DFT results

[HSE06 ΔSCF on r2SCAN+rVV10 geometries] AlN(101̄0) (clean surface), surface Al atom (bonded to 3 N, and to C of the adsorbate; level with the adsorbate-free surface's top heavy atom; one of 2 alike) beside adsorbed RuCp2 (with a ligand detached from its metal), at a coverage of 1.08/nm² (remark: its lab check passed, but had no case like this; partly dissociated, with a bond stretched by over 18%): Al 2p3/2 chemical shift referenced to the substrate's own Al 2p3/2 line = 0.44 eV
[r2SCAN ΔSCF on r2SCAN+rVV10 geometries] hydroxylated α-Al2O3(0001), with 5.1 terminal OH and 5.1 bridging OH per nm², surface Al atom (bonded to 4 O, and to O of the adsorbate; 1.5 Å below the adsorbate-free surface's top heavy atom) beside intact adsorbed acetylacetone (enol), coverage 0.73 per nm² (remark: a bond of the surface opens): Al 2p3/2 chemical shift referenced to the substrate's own Al 2p3/2 line = 0.45 eV, initial-state term of ΔE_B(Al 2p3/2) relative to the substrate line = 0.15 eV, final-state contribution to the Al 2p3/2 core-level shift relative to the substrate peak = 0.30 eV